DFT results

compound & system & theory & remark & free-surface segregation energy from a substitutional site in bulk Al3Sc (negative if bound) (solute on the Al3Sc fracture surface) [eV] \\
\hline
Si_Sc at the Al3Sc(111)//Ti(0001) CSL interface & one solute atom per 0.87 nm², matched at 1:4 surface cells, rotated by 0°, Ti strained by -1.6% and -1.6% & r2SCAN & not checked against measurements; an idealized interface, with no sites tried inside the Ti; the conductor would break within itself first & -0.97 \\
substitutional Cu on Al sites at the Al3Sc(111)/TiN(111) interface (Ti-terminated TiN) & one solute atom per 0.87 nm², matched at 1:4 surface cells, rotated by 0°, TiN strained by -3.4% and -3.4% & r2SCAN & not checked against measurements; an idealized interface, with no sites tried inside the TiN; the conductor would break within itself first & 0.47 \\
Si substituting for Al at the Al3Sc(111)/Ta-terminated WC-type TaN(0001) coincidence interface & one solute atom per 0.87 nm², matched at 1:4 surface cells, rotated by 0°, TaN strained by -1.6% and -1.6% & r2SCAN & not checked against measurements; an idealized interface, with no sites tried inside the TaN; the host has moments that may be an artifact; the conductor would break within itself first & -0.55 \\
Si_Al at the Al3Sc(111)//Ru(0001) CSL interface & one solute atom per 0.87 nm², matched at 3:13 surface cells, rotated by 16.1°, Ru strained by 2.7% and 2.7% & r2SCAN & not checked against measurements; an idealized interface, with no sites tried inside the Ru; the conductor would break within itself first & -0.56 \\